First-principles data

Calculations on the step in which adsorbed CH3C(O)2CHC(CH)O and adsorbed O react to give adsorbed CH3C(O)2CHC(C)O and adsorbed OH on Rh(100) with optB88-vdW//rev-vdW-DF2 (remark: the same calculation in rev-vdW-DF2 missed its lab check) yield a reaction barrier referenced to the separately adsorbed reactants of 1.08 eV.